Computed values

Calculations on K₄HgP₂ (R-3m) with AM05 yield a highest zone-centre vibration of the computed cell of 333.2 cm⁻¹.
Calculations on vacancy-ordered double perovskite potassium chlorostannate (Fm-3m) with PBEsol yield a highest zone-centre vibration of the computed cell of 305.7 cm⁻¹.
Calculations on BaPbZrSnO6 (Pmm2) with SevenNet-0 (machine-learned potential) yield a highest zone-centre vibration of the computed cell of 717.3 cm⁻¹.
Calculations on LiSbTi₂O₆ (R3) with PBE yield a highest zone-centre vibration of the computed cell of 781.8 cm⁻¹.
Calculations on ordered In₀.₅Ga₀.₅As (Cm) with PET-MAD-S 1.6 (machine-learned potential) yield a highest zone-centre vibration of the computed cell of 242.5 cm⁻¹.
Calculations on La₂LuYO₆ (Pm) with SevenNet-l3i5+D3(BJ) (machine-learned potential) yield a highest zone-centre vibration of the computed cell of 550.1 cm⁻¹ and an energy of mixing from La3YO6 and Lu3YO6 in the Pm structure of 11.78 meV/atom.
With PBE, we obtain for CaAg3 (Pm-3m) a highest zone-centre vibration of the computed cell of 187.1 cm⁻¹, a Drude plasma energy (mean over directions) of 7.277 eV, a resistivity times mean free path, ρλ (mean over directions) of 9.519 10⁻¹⁶ Ω m² and an energy of mixing from Ca and Ag in the Fm-3m structure of -150.9 meV/atom.
With PET-OMat-S (machine-learned potential), we obtain for Sc₂SnGeSb₂Te₈ (C222) a highest zone-centre vibration of the computed cell of 214.1 cm⁻¹.
With GFN1-xTB (tight binding), we obtain for zinc-blende SiGe (F-43m) a highest zone-centre vibration of the computed cell of 331.7 cm⁻¹.
Calculations on C (Fd-3m) with PET-OMat-S (machine-learned potential) yield a highest zone-centre vibration of the computed cell of 1244 cm⁻¹.
With LDA, we obtain for Hg4Te3Se (P-43m) a highest zone-centre vibration of the computed cell of 173.2 cm⁻¹ and an energy of mixing from HgSe and HgTe in the F-43m structure of 8.176 meV/atom.
With PBE, we obtain for InAl3As4 (P-43m) a highest zone-centre vibration of the computed cell of 351.4 cm⁻¹.
Calculations on Hf3ZrO8 (I-42m) with MACE-MPA-0+D3(BJ) (machine-learned potential) yield a highest zone-centre vibration of the computed cell of 702.7 cm⁻¹ and an energy of mixing from ZrO2 and HfO2 in the P42/nmc structure of 0.979 meV/atom.
Calculations on a 2D sheet of In₃Al₂GaSe₆ with PBEsol yield a highest zone-centre vibration of the computed cell of 364.7 cm⁻¹.
With SevenNet-l3i5 (machine-learned potential), we obtain for BaSrAlNbO₆ (I4/mmm) a highest zone-centre vibration of the computed cell of 850.8 cm⁻¹.
Calculations on ordered Hf₀.₇₅Ti₀.₂₅O₂ (I-42m) with PBEsol yield a highest zone-centre vibration of the computed cell of 737.6 cm⁻¹.
With PET-MAD-S 1.6 (machine-learned potential), we obtain for Mg₂Zn₂STe₃ (Pmm2) a highest zone-centre vibration of the computed cell of 340.0 cm⁻¹.
With PBEsol, we obtain for MgZnTe2 (Cm) a highest zone-centre vibration of the computed cell of 265.4 cm⁻¹.
With PBEsol, we obtain for YLuSc₂O₆ (R3) a highest zone-centre vibration of the computed cell of 637.9 cm⁻¹, an energy of mixing from YSc3O6 and YLu3O6 in the R3 structure of 10.71 meV/atom, a shear modulus (Hill average) of 76.64 GPa, a Young's modulus (Hill average) of 193.8 GPa, an elastic constant C11 of 303.1 GPa and an elastic constant C12 of 118.9 GPa.
Calculations on B1 sodium hydride with PBEsol yield a highest zone-centre vibration of the computed cell of 840.3 cm⁻¹.
With PET-MAD-S 1.6 (machine-learned potential), we obtain for potassium germanium triiodide (R3m) a highest zone-centre vibration of the computed cell of 170.8 cm⁻¹.
Calculations on molybdic oxide (P4/nmm) with PBE yield a highest zone-centre vibration of the computed cell of 964.2 cm⁻¹.
Calculations on ordered LiBr₀.₂₅Cl₀.₇₅ (Pm-3m) with PBEsol yield a highest zone-centre vibration of the computed cell of 307.5 cm⁻¹ and an energy of mixing from LiBr and LiCl in the Fm-3m structure of 12.24 meV/atom.
Calculations on ordered Sc₀.₇₅Al₀.₂₅N (Pm-3m) with PBEsol yield a highest zone-centre vibration of the computed cell of 560.3 cm⁻¹ and an energy of mixing from ScN and AlN in the Fm-3m structure of 125.9 meV/atom.